First-principles data

Formula & Space group & Method & Remark & Result \\
\hline
Pnma GeSe(001) on Pn-3m SiC2N4(110) & - & r2SCAN+rVV10 with HSE06 band edges & - & valence-band offset (GeSe minus SiC2N4) 2.37 eV; conduction-band offset (GeSe minus SiC2N4) -1.86 eV \\
MoSTe/HfSe2 bilayer & - & HSE06 with r2SCAN's spin-orbit shift & unreliable, as it has next to no gap & calculated bandgap of HfSe2 1.13 eV; calculated bandgap of MoSTe 1.49 eV \\
trigonal InSiTe3 (0001) deposited on cubic SrO (100) & - & r2SCAN+rVV10 with HSE06 band edges & - & valence-band offset (InSiTe3 minus SrO) 0.218 eV; conduction-band offset (InSiTe3 minus SrO) -3.68 eV \\
Zn3Au2Sr & P6/mmm, #191 & GGA-PBEsol & - & mean atomic volume 18.9 Å³ per atom \\